{"compound": "SiC (carborundum)", "space_group": "No. 187", "method": "PET-OMAD-S (machine-learned potential)", "energy relative to the P3m1 structure [meV/atom]": 1091}